optB88-vdW//r2SCAN+rVV10 gives pentakis(dimethylamido)tantalum adsorbed on a full inhibitor layer of aniline (bound by aniline → C6H6N* + ½ H2; 3.9 per nm²) on uncovered cubic TaN(100) in a distorted form (surface cell area 1.54 nm²) (remark: not checked against measurements; its electronic state is in doubt; the ideal slab's distortion is peculiar to this cell) a molecular adsorption energy (negative if bound) of -0.92 eV.